Within r2SCAN, Sr<sub>4</sub>WSnO<sub>8</sub> in #123 is found to have a lattice parameter along the a axis of 3.981 Å, a unit-cell edge length c of 12.82 Å, a crystallographic density D<sub>x</sub> of 6.385 g/cm^3 and an average distance from each atom to its closest neighbor of 2.143 Å. Measurements on V4Al23 (P63/mmc) find a = 7.693, c = 17.04 Å (V4Al23 type) and a density of 3.134 g/cm³ (X-ray). Within r2SCAN, V<sub>4</sub>Al<sub>23</sub> in #194 is found to have a lattice parameter along the a axis of 7.623 Å, a unit-cell edge length c of 16.91 Å, a crystallographic density D<sub>x</sub> of 3.216 g/cm^3 and an average distance from each atom to its closest neighbor of 2.648 Å. TaPt<sub>2</sub>Se<sub>3</sub>Te<sub>3</sub> in #8 (P = 2 GPa) was studied in r²SCAN+D3(BJ), where its lattice parameter along the a axis equals 18.93 Å, its lattice parameter b equals 3.748 Å, its unit-cell edge length c equals 5.957 Å, its crystallographic density D<sub>x</sub> equals 9.359 g/cm^3, its average distance from each atom to its closest neighbor equals 2.563 Å and its min. Ta–1NN distance equals 2.453 Å. Al4InGaP4As2 in Cm was studied in r2SCAN, where its lattice parameter along the a axis equals 20.60 Å, its lattice parameter b equals 3.963 Å, its unit-cell edge length c equals 6.868 Å, its crystallographic density D<sub>x</sub> equals 3.556 g/cm^3, its average distance from each atom to its closest neighbor equals 2.390 Å and its conventional unit cell angle β equals 109.4 degrees. C<sub>10</sub>H<sub>14</sub>MgN<sub>4</sub>O<sub>8</sub> in #2 ((001) in-plane biaxial strain of +1.5%) was studied in HSE06+D3, where its lattice parameter along the a axis equals 5.335 Å, its lattice parameter b equals 7.396 Å, its unit-cell edge length c equals 9.407 Å, its crystallographic density D<sub>x</sub> equals 1.632 g/cm^3, its average distance from each atom to its closest neighbor equals 1.140 Å and its min. H–1NN distance equals 0.973 Å. Experiment gives unstrained CoGe2 (face-centered orthorhombic) a density of 7.5 g/cm³. CoGe<sub>2</sub> in #12 ((001) in-plane biaxial strain of +3%) was studied in r2SCAN, where its lattice parameter along the a axis equals 8.566 Å, its lattice parameter b equals 3.498 Å, its unit-cell edge length c equals 6.910 Å, its crystallographic density D<sub>x</sub> equals 7.672 g/cm^3, its average distance from each atom to its closest neighbor equals 2.428 Å and its min. Co–1NN distance equals 2.388 Å. Within HSE06+D3, Ga7AlTe3Se5 in P3m1 (at 8 GPa) is found to have a lattice parameter along the a axis of 3.723 Å, a unit-cell edge length c of 30.25 Å, a crystallographic density D<sub>x</sub> of 5.913 g/cm^3, an average distance from each atom to its closest neighbor of 2.424 Å, a min. Se–1NN distance of 2.407 Å and a largest Se–ligand distance in the first coordination shell of 2.431 Å. Ba<sub>5</sub>YC<sub>6</sub> in #12 was studied in PBEsol, where its lattice parameter along the a axis equals 6.774 Å, its lattice parameter b equals 12.04 Å, its unit-cell edge length c equals 6.975 Å, its crystallographic density D<sub>x</sub> equals 5.285 g/cm^3, its average distance from each atom to its closest neighbor equals 2.577 Å and its conventional unit cell angle β equals 110.6 degrees. ZnTiF6 in P-31c was studied in PBEsol, where its lattice parameter along the a axis equals 5.018 Å, its unit-cell edge length c equals 9.223 Å, its crystallographic density D<sub>x</sub> equals 3.753 g/cm^3 and its average distance from each atom to its closest neighbor equals 1.892 Å. Within r2SCAN, CrCo2 in Cmcm (-1% biaxial strain in the (001) plane) is found to have a lattice parameter along the a axis of 2.433 Å, a lattice parameter b of 12.65 Å, a unit-cell edge length c of 3.954 Å, a crystallographic density D<sub>x</sub> of 9.266 g/cm^3, an average distance from each atom to its closest neighbor of 2.424 Å and a min. Cr–1NN distance of 2.425 Å. Mg<sub>2</sub>Hg<sub>6</sub>S<sub>5</sub>Se<sub>3</sub> in #156 ((11-20) in-plane biaxial strain of +2.4%) was studied in r2SCAN, where its lattice parameter along the a axis equals 4.275 Å, its unit-cell edge length c equals 28.10 Å, its crystallographic density D<sub>x</sub> equals 6.321 g/cm^3, its average distance from each atom to its closest neighbor equals 2.568 Å, its min. Se–1NN distance equals 2.577 Å and its largest Se–ligand distance in the first coordination shell equals 2.699 Å. Within r2SCAN, Ag<sub>2</sub>HgGeSe<sub>4</sub> in #31 is found to have a lattice parameter along the a axis of 8.243 Å, a lattice parameter b of 7.372 Å, a unit-cell edge length c of 6.993 Å, a crystallographic density D<sub>x</sub> of 6.290 g/cm^3 and an average distance from each atom to its closest neighbor of 2.472 Å. Within r2SCAN, Rh<sub>4</sub>Ni<sub>3</sub> in #8 (P = 2.5 GPa) is found to have a lattice parameter along the a axis of 8.285 Å, a lattice parameter b of 3.663 Å, a unit-cell edge length c of 5.810 Å, a crystallographic density D<sub>x</sub> of 11.18 g/cm^3, an average distance from each atom to its closest neighbor of 2.552 Å and a min. Ni–1NN distance of 2.528 Å. CdHgS<sub>2</sub> in #33 was studied in HSE06, where its lattice parameter along the a axis equals 7.241 Å, its lattice parameter b equals 8.354 Å, its unit-cell edge length c equals 6.808 Å, its crystallographic density D<sub>x</sub> equals 6.083 g/cm^3, its average distance from each atom to its closest neighbor equals 2.550 Å and its min. Hg–1NN distance equals 2.561 Å. Within r2SCAN, Hf5ZrC2P2 in Amm2 (+3% biaxial strain in the (100) plane) is found to have a lattice parameter along the a axis of 8.434 Å, a lattice parameter b of 3.522 Å, a unit-cell edge length c of 11.21 Å, a crystallographic density D<sub>x</sub> of 10.67 g/cm^3, an average distance from each atom to its closest neighbor of 2.364 Å and a min. C–1NN distance of 2.226 Å. Sc<sub>2</sub>MnZn in #65 (magnetic ordering: 120° spiral) was studied in PBEsol, where its lattice parameter along the a axis equals 4.502 Å, its lattice parameter b equals 4.513 Å, its unit-cell edge length c equals 6.608 Å, its crystallographic density D<sub>x</sub> equals 5.200 g/cm^3 and its average distance from each atom to its closest neighbor equals 2.752 Å.